Cu₂BeGeTe₄ in #82 (temperature: 300) was studied in Boltzmann equation in PET-MAD, on a structure that the potential relaxed and DFT didn't, where its mean LTC at 300 K (phonon Boltzmann equation, machine-learned force field) equals 13.02 W m⁻¹ K⁻¹, its largest eigenvalue of the κ_l tensor at 300 K (MLIP + BTE) equals 13.22 W m⁻¹ K⁻¹, its smallest principal value of the MLIP-based BTE lattice thermal conductivity tensor at 300 K equals 12.64 W m⁻¹ K⁻¹, its κ_ph anisotropy ratio (max/min, 300 K, MLFF + BTE) equals 1.05, its mean lattice contribution to the thermal conductivity at 300 K with all elements monoisotopic (Boltzmann equation, machine-learnt potential) equals 13.44 W m⁻¹ K⁻¹ and its average phonon broadening relative to mode frequency at 300 K from the BTE with a machine-learning force field equals 1.23 %.
Within Boltzmann equation in PET-MAD, on a structure that the potential relaxed and DFT didn't, scheelite-type calcium tungsten oxide (temperature: 300) is found to have a mean LTC at 300 K (phonon Boltzmann equation, machine-learned force field) of 2.74 W m⁻¹ K⁻¹, a largest eigenvalue of the κ_l tensor at 300 K (MLIP + BTE) of 2.88 W m⁻¹ K⁻¹, a smallest principal value of the MLIP-based BTE lattice thermal conductivity tensor at 300 K of 2.46 W m⁻¹ K⁻¹, a κ_ph anisotropy ratio (max/min, 300 K, MLFF + BTE) of 1.17, a mean lattice contribution to the thermal conductivity at 300 K with all elements monoisotopic (Boltzmann equation, machine-learnt potential) of 2.75 W m⁻¹ K⁻¹ and an average phonon broadening relative to mode frequency at 300 K from the BTE with a machine-learning force field of 2.89 %. In experiments on CaWO4 (I41/a), the thermal conductivity is 4.6 W/(m K) (single crystal).
IrVO₅ in #15 (temperature: 300) was studied in Boltzmann equation in PET-OMat, on a structure that the potential relaxed and DFT didn't (remark: without scattering by electrons or spins), where its mean LTC at 300 K (phonon Boltzmann equation, machine-learned force field) equals 7.56 W m⁻¹ K⁻¹, its largest eigenvalue of the κ_l tensor at 300 K (MLIP + BTE) equals 9.51 W m⁻¹ K⁻¹, its smallest principal value of the MLIP-based BTE lattice thermal conductivity tensor at 300 K equals 4.21 W m⁻¹ K⁻¹, its κ_ph anisotropy ratio (max/min, 300 K, MLFF + BTE) equals 2.26, its mean lattice contribution to the thermal conductivity at 300 K with all elements monoisotopic (Boltzmann equation, machine-learnt potential) equals 7.57 W m⁻¹ K⁻¹ and its κ_L along a at 300 K (MLIP, BTE) equals 9.05 W m⁻¹ K⁻¹.
Na₂CuFeO₄ in #10 (temperature: 300) was studied in Boltzmann equation in PET-OMat, on a structure that the potential relaxed and DFT didn't (remark: without scattering by spins), where its mean LTC at 300 K (phonon Boltzmann equation, machine-learned force field) equals 8.41 W m⁻¹ K⁻¹, its largest eigenvalue of the κ_l tensor at 300 K (MLIP + BTE) equals 10.64 W m⁻¹ K⁻¹, its smallest principal value of the MLIP-based BTE lattice thermal conductivity tensor at 300 K equals 5.25 W m⁻¹ K⁻¹, its κ_ph anisotropy ratio (max/min, 300 K, MLFF + BTE) equals 2.03, its mean lattice contribution to the thermal conductivity at 300 K with all elements monoisotopic (Boltzmann equation, machine-learnt potential) equals 8.45 W m⁻¹ K⁻¹ and its κ_L along a at 300 K (MLIP, BTE) equals 9.34 W m⁻¹ K⁻¹.